TASK run on O vacancy with 2 N in place of 2 O beside it near the interface of orthorhombic HfO2(100) on amorphous SiO2, d = 0.7 Å from interface 1, in the o-HfO₂ region (remark: one site in one model; involves a charge at which two N have bonded as N2 or its anion; the defect moves or rebonds away from this site; includes a wider rearrangement of the stack; the same calculation in HSE06 missed its lab check) finished: Fermi energy, from the orthorhombic HfO₂ VBM, at which charge states +4 and +3 are equally stable = 1.82 eV, Fermi energy, from the orthorhombic HfO₂ VBM, at which charge states +3 and 0 are equally stable = 2.98 eV
RPBE//r2SCAN+rVV10 run on SiO₂(101) (α-cristobalite) with a surface hydroxyl density of 4.9 nm⁻² in the form of single silanols, etch step (*O)3Si(OH) + HCl(g) + H2O(g) → (*O)3SiCl + H2O(g) + H2O(g) (HCl replacing OH, with H2O as the proton's relay), cell area 1.63 nm² (remark: not checked against measurements; a proton is already shared or passed in the adsorbed state) finished: combined adsorption energy of the two reactant molecules before reaction (negative = exothermic) = -0.45 eV
r2SCAN run on amorphous oxide of In and Ga in the atomic ratio 3:1, Ga atom (bonded to 4 O; 2.56 Å from the defect) at an O vacancy (charge +2; the missing O was bonded to 2 In and 1 Ga; nearest metals Ga at 2.3 Å, In at 2.5 Å, In at 2.5 Å, Ga at 2.6 Å and In at 2.9 Å) (remark: not checked against measurements; a learned potential made the glass; without the cell's charged background, about 0.2 eV higher per unit of positive charge; with the core hole its sign may differ) finished: initial-state contribution to the Ga 1s binding energy shift from the average over Ga atoms in the defect-free film = 0.54 eV, change in the atom's initial-state Ga 1s binding energy on introducing the defect = 0.53 eV
PBEsol on HSE06 geometries run on monoclinic HfO2 (P21/c), In on Hf's site next to N on O's site, charge +1, spin 1/2, on the O site with 3 Hf at a mean 2.08 Å, about C1 symmetry, nucleus: In with 6 O at 2.09 to 2.31 Å, part of the defect, 3.1 Å from the atom with the most spin finished: ¹¹⁵In nuclear quadrupole coupling constant = 180 MHz, Voronoi spin population of the atom = 0.000 electrons
harmonic transition-state theory on optB88-vdW//rev-vdW-DF2 run on fluorine transfer to the surface (SiF₄* → SiF₃* + F*) on tetragonal WSi₂(112) with Si termination and an initial Si adatom density of 14.5 nm⁻², A = 1.24 nm² (remark: the same calculation in rev-vdW-DF2 missed its lab check on clean surfaces' barriers; an adsorbed state may be short-lived; the barrier may be far too high, as the path may not begin at the reactant's lowest pose; the search may have missed a lower arrangement of the layer; DFT didn't follow the whole path) finished: lg(k_fwd/s⁻¹) at 200 °C = 4.6, lg(k_fwd/s⁻¹) at 300 °C = 5.8, lg(k_fwd/s⁻¹) at 400 °C = 6.7
r2SCAN run on amorphous oxide of In and Zn in the atomic ratio 1:2, Zn atom (bonded to 4 O; 3.71 Å from the defect) at interstitial H (charge +1; as a hydroxyl; nearest metals Zn at 2.4 Å, Zn at 2.4 Å, Zn at 2.5 Å, Zn at 2.6 Å and In at 2.8 Å) (remark: such values missed their lab check; a learned potential made the glass) finished: C_Q(⁶⁷Zn) = -16.8 MHz, electric-field-gradient (EFG) asymmetry η = 0.79
HSE06 run on Si-I, Au–Cr complex (Au_Si–Crᵢ), charge +1, spin 1, about C3v symmetry, nucleus: Cr with 9 Si at 2.49 to 2.77 Å and 1 Au at 2.59 Å, part of the defect and with the most spin (remark: transition-metal guests' couplings missed their lab check; may be spin-contaminated; the orbital term is left out, and may be large) finished: ⁵³Cr A-tensor principal component of smallest magnitude = 41.9 MHz, ⁵³Cr A-tensor principal component of second-largest magnitude = 41.9 MHz, largest-magnitude principal HFCC Aii(⁵³Cr) = 49.8 MHz, core-polarization correction to the Fermi-contact hyperfine coupling of chromium-53 = 101 MHz
DD-PBE0 on HSE06 geometries run on beta-Ga₂O₃, N–S complex (N_O–S_O), charge 0, spin 1/2, on the O site with 3 Ga at a mean 1.91 Å and the O site with 3 Ga at a mean 1.87 Å, about C1 symmetry, nucleus: Ga with 2 O at 1.82 to 1.84 Å, 1 N at 1.86 Å and 1 S at 2.19 Å, 1.86 Å from the atom with the most spin (remark: this charge is never the stable one) finished: ⁶⁹Ga quadrupolar coupling constant CQ = -21.6 MHz, Voronoi spin population of the atom = -0.003 electrons
optB88-vdW//rev-vdW-DF2 run on the reaction CH3CH(CH3)OH* → CH3C(CH3)OH* + H* on Ir(111) precovered with 1.9 (EtCp) per nm², 1.61 nm² cell (remark: the same calculation in rev-vdW-DF2 missed its lab check on clean surfaces' barriers; it binds differently on the clean surface; the clean surface's cell may differ in width) finished: ΔΔE_TS (covered − clean, each vs. gas phase) = 0.10 eV
harmonic transition-state theory on rev-vdW-DF2 run on formation of cyclo[C(CH₃)(NCH₃)N(CH₃)Si]* and H* from cyclo[C(CH₃)(NCH₃)N(CH₃)SiH]* on the Co(0001) facet (remark: this method missed its lab check on barriers; no saddle was found on the path) finished: lg(k_fwd/s⁻¹) at 200 °C = 13.0, lg(k_fwd/s⁻¹) at 300 °C = 13.0, lg(k_fwd/s⁻¹) at 400 °C = 13.1, 300 °C reverse rate constant per site at unit coverages, log10(k/s⁻¹) = 9.9
PBEsol ΔSCF on r2SCAN+rVV10 geometries run on bare Ta(110), Cl atom (in BCl2; bonded to B) of the adsorbed product of the step BCl3 → BCl2* + Cl*, coverage 0.81 per nm² (remark: not checked against measurements; the product may have lower forms) finished: Cl 2p3/2 BE shift (after adding the work function of the surface without adsorbates, reference: Cl attached to B in BCl₃ vapor) = -2.88 eV
harmonic transition-state theory on rev-vdW-DF2 run on Zr(CH₃)I₃* → ZrI₃* + CH₃* on aluminum-terminated D0₂₃-phase ZrAl₃(110) (remark: this method missed its lab check on barriers) finished: lg(k_fwd/s⁻¹) at 200 °C = 6.8, lg(k_fwd/s⁻¹) at 300 °C = 8.0, lg(k_fwd/s⁻¹) at 400 °C = 8.8, 300 °C reverse rate constant per site at unit coverages, log10(k/s⁻¹) = 9.1
PBEsol run on B diffusion along the Σ13 (510)[001] symmetric tilt grain boundary in bcc W (remark: the same calculation in r2SCAN missed its lab check) finished: barrier to interstitial diffusion of B along [001] = 3.11 eV, barrier to interstitial diffusion of B along [15̄0] = 4.37 eV
RPBE//r2SCAN+rVV10 run on CaF₂(111) surface, reaction Ca* + 2 F* + 2 SiH4(g) → Ca vacancy + CaH2(g) + 2 SiH3F(g) at a top Ca atom (originally bonded to 7 F), cell area 1.52 nm² (remark: r2SCAN+rVV10 missed its lab check on which materials etch) finished: overall energy of reaction per atom etched = 7.26 eV
PBEsol ΔSCF on r2SCAN+rVV10 geometries run on β-Si₃N₄(0001) with 6.0 F and 6.0 NH per nm², C atom (bonded to 3 H and O; one of 4 alike) of intact adsorbed Hf(OMe)4, adsorbate coverage of 0.67 per nm² (remark: its lab check passed, but had no case like this; at best metastable, as a reacted form is lower) finished: C 1s core ionization energy (relative to the vacuum level of the surface with no adsorbate, calibrated using one experimental peak) = 291.21 eV
PBE0-D3(BJ)/SMD//B3LYP-D4 run on aqueous scission of the silicon–germanium bond in SiH₂(OH)-GeH₃ (a molecular model for SiGe) by HF in the presence of H₃O⁺, extra explicit H2O: 3, etchant: 1 mol/L, preassociated, mechanism: associative (remark: this method missed its lab check; the change with temperature is unreliable; ωB97M-V's barriers for Ge and SiGe are far above those from measured etch rates) finished: log10 k (Eyring, per bond, k in s⁻¹, 80 °C, 1 M preassociated etchant) = -1.7
r2SCAN on r2SCAN+rVV10 geometries run on Mo(110)-(2×1) with 0.5 ML of O in threefold hollow sites, surface Mo atom (bonded to O and 10 Mo, and to C and O of the adsorbate; 1.1 Å below the adsorbate-free surface's top heavy atom; one of 3 alike) beside intact adsorbed tricarbonyl(1,3-cyclohexadiene)ruthenium, adsorbate coverage of 0.89 per nm² (remark: a bond of the surface opens) finished: Mo Bader charge (ground state) = 0.61 e, final-state Bader charge of Mo, including the core-hole charge = 0.17 e, initial-state ΔBE(Mo 3d5/2) range across like atoms (max − min) = 0.19 eV
binary-encounter-Bethe (BEB) theory on G0W0 levels//ωB97X-D3(BJ) run on gaseous WO2(NH2)2, name: diamidodioxotungsten (remark: not checked against measurements) finished: electron-impact TICS at 12 eV = 0.340 Å², electron-impact TICS at 15 eV = 1.65 Å², electron-impact TICS at 20 eV = 4.44 Å², electron-impact TICS at 30 eV = 8.45 Å², electron-impact TICS at 50 eV = 12.1 Å², electron-impact TICS at 70 eV = 13.2 Å²
r2SCAN on HSE06 geometries run on rutile GeO₂ (P4₂/mnm), Cr substitutional on Ge (Cr_Ge), charge +1, spin 1/2, about D2h symmetry, nucleus: O with 1 Cr at 1.84 Å and 2 Ge at 1.90 to 1.96 Å, 1.84 Å from the atom with the most spin, mean of 4 alike finished: ¹⁷O quadrupolar coupling constant CQ = 3.53 MHz, Voronoi spin population of the atom = -0.046 electrons
LAK with a full core hole on r2SCAN geometries run on amorphous oxide of Ga and Zn in the atomic ratio 2:1, O atom (of a hydroxyl; neighbours Ga at 1.94 Å (which has 5 O), Ga at 2.01 Å (5 O); H at 0.983 Å; 0.98 Å from the defect) at interstitial H (charge +1; as a hydroxyl; nearest metals Ga at 2.4 Å, Ga at 2.5 Å, Zn at 2.8 Å, Zn at 2.9 Å and Zn at 3.3 Å) (remark: such values missed their lab check; a learned potential made the glass; includes a lasting rearrangement of the glass) finished: O K-edge absorption onset shift relative to the same atom without the defect = 2.11 eV, O K-edge absorption centroid shift relative to the same atom without the defect = 0.93 eV
harmonic transition-state theory on r2SCAN+rVV10//rev-vdW-DF2 run on reaction Ru(cod)(CO)3* → Ru(CO)3* + cod* on Ru(0001) precovered with 7.5 CO per nm², 1.59 nm² cell, cod: 1,5-cyclooctadiene (remark: the same calculation in rev-vdW-DF2 missed its lab check on clean surfaces' barriers; a ligand is bound by another atom than usual; only an estimate, as no saddle converged; may be too fast, as any rise to the separated fragments isn't counted) finished: lg(k_fwd/s⁻¹) at 200 °C = -12.2, lg(k_fwd/s⁻¹) at 300 °C = -7.8, lg(k_fwd/s⁻¹) at 400 °C = -4.8
DD-PBE0 on HSE06 geometries run on wurtzite ZnO (P63mc), N on O's site next to Na on Zn's site, charge +2, spin 1, about C1 symmetry, nucleus: O with 4 Zn at 1.93 to 1.98 Å, 2.99 Å from the atom with the most spin finished: a_iso(¹⁷O) = -3.07 MHz, axial component of the ¹⁷O hyperfine tensor, (A∥ − A_iso)/2 = -1.42 MHz, ¹⁷O quadrupolar coupling constant CQ = -0.62 MHz, Voronoi spin population of the atom = 0.014 electrons
RPBE run on Co at the coincidence-site interface formed by Ir(111) and wurtzite-type AlN(0001̄) with N termination, solute coverage 1 atom per 0.77 nm², 4:3 coincidence cell, 30° rotation, AlN strained 1% and 1% (remark: the same calculation in r2SCAN missed its lab check; an idealized interface, with no sites tried inside the AlN; the fracture surfaces are metastable) finished: Rice-Wang strengthening energy per solute atom (positive = strengthening, negative = embrittling), solute remaining on the Ir surface = -1.43 eV
ωB97X-D3(BJ) run on gas-phase ligand exchange between SnHCl₃ and BH₃ to form SnH₂Cl₂ and BH₂Cl finished: new Sn–H bond length in the first product = 1.69 Å, Mayer bond order of the new Sn-H bond in the first product = 0.93, Hirshfeld charge of Sn in the first product = 0.52 e
HSE06 run on interstitial C near the interface of nitrided SiO2 on 4H-SiC(11-20), 2.3 Å into the 4H-SiC from interface 2, bonded to 1 C + 1 N + 1 Si at charge +2, bonded to 4 Si at charge -1 (remark: one site in one model; one charge is only metastable; the defect moves or rebonds away from this site; its depth differs with its charge; this method missed its lab check) finished: ε(+2/+1) − E_VBM, 4H-SiC = -0.24 eV, ε(+2/+1) relative to the conduction band minimum of 4H-SiC, measured downward = 3.38 eV, +2/+1 CTL referenced to the VBM of amorphous SiO₂ = 2.36 eV, depth of the (+2/+1) defect level below the conduction band edge of amorphous SiO₂ = 5.12 eV
r2SCAN run on amorphous oxide of Ga and Zn in the atomic ratio 1:5, O atom (of a hydroxyl; neighbours Zn at 2.02 Å (which has 4 O), Zn at 2.10 Å (4 O), Zn at 2.10 Å (4 O); H at 0.968 Å; 0.97 Å from the defect) at an O vacancy holding two H (charge +2; as one H on metal and a hydroxyl; the missing O was bonded to 1 Ga and 3 Zn; nearest metals Ga at 1.8 Å, Zn at 1.9 Å, Zn at 2.5 Å, Ga at 3.2 Å and Zn at 3.2 Å) (remark: not checked against measurements; a learned potential made the glass; without the cell's charged background, about 0.2 eV higher per unit of positive charge; with the core hole its sign may differ) finished: initial-state contribution to the O 1s binding energy shift from the average over O atoms in the defect-free film = 1.29 eV, change in the atom's initial-state O 1s binding energy on introducing the defect = 1.36 eV
r2SCAN run on hexagonal TaSi₂ (P6₂22), unsupported Ø 0.47 nm nanowire with [0001] axial orientation, made, wire stoichiometry Ta₃Si₅, 8 atoms in the 1D unit cell (remark: not checked against measurements) finished: energy per atom relative to the bulk crystal at 0 K (excess atoms referenced to Ta metal) = 1.760 eV/atom, 0 K surface excess energy per nominal area with a metallic Ta reservoir for off-stoichiometric atoms = 2.31 J/m2
HSE06 run on zinc-blende Si₀.₅Ge₀.₅, Au substitutional on Si (Au_Si), an ordered alloy, charge +1, spin 1, about C1 symmetry, nucleus: Ge with 3 Si at 2.38 to 2.42 Å and 1 Au at 2.50 Å, 2.5 Å from the atom with the most spin (remark: the ground state is unsure) finished: Voronoi spin population of the atom = 0.193 electrons, l = 0 projected spin population in the atom's PAW sphere = 0.009 electrons, p-orbital spin population in the atom's PAW sphere = 0.099 electrons, d-projected spin magnetization within the atom's PAW sphere = 0.004 electrons
HSE06 on r2SCAN geometries run on amorphous In-Ga-Zn oxide (In:Ga:Zn = 2:1:3), O atom (bonded to 1 In, 2 Ga and 1 Zn; 2.94 Å from the defect) at interstitial H (charge +1; as a hydroxyl; nearest metals Zn at 2.4 Å, Zn at 2.5 Å, In at 2.5 Å, Ga at 2.7 Å and In at 2.7 Å) (remark: such values missed their lab check; a learned potential made the glass; includes a lasting rearrangement of the glass) finished: nuclear quadrupole coupling constant C_Q of ¹⁷O = 2.39 MHz
r2SCAN+rVV10 run on selenium-substituted monoclinic ZrO₂, space group P21/c, with Se on 3.12% of anion sites, Zr₃₂O₆₂Se₂ cell at its equilibrium lattice parameters (remark: not checked against measurements) finished: bulk modulus (Voigt–Reuss–Hill average) = 167 GPa, isotropic aggregate shear modulus, (GV + GR)/2 = 90 GPa
r2SCAN+rVV10 run on clean a-Al₂O₃ surface, etch step CCl4(g) → CCl3 (near the surface, with no covalent bond to it) + Cl (on 1 Al), with the surface's Al-O formed, where the CCl3 is held as a cation (CCl4 breaking its C-Cl bond), in-plane cell area of 1.11 nm² (remark: one patch of a glass that a learned potential made; charges from the smooth valence density) finished: net Bader charge on the atoms originating from the gas at the transition state = -0.03 e, overall Bader (AIM) charge on the atoms of gas-phase origin with the products adsorbed on the surface = -0.06 e
rev-vdW-DF2//r2SCAN+rVV10 run on fluorinated (110) face of rutile-phase SnO₂ carrying 9.3 fluorine atoms per square nanometer, ligand transfer F* + HCl → Cl* + HF, which hands Cl to a top Sn atom (originally bonded to 5 O and 1 F), cell area 1.29 nm² (remark: not checked against measurements; sensitive to the slab's thickness) finished: E_ads of the reactant prior to reaction (more negative = stronger binding) = -0.28 eV, energy of the separated products relative to the separated reactants = -0.25 eV, reaction energy before product desorption, relative to the separated reactants = -0.54 eV, desorption energy of the product molecule = 0.29 eV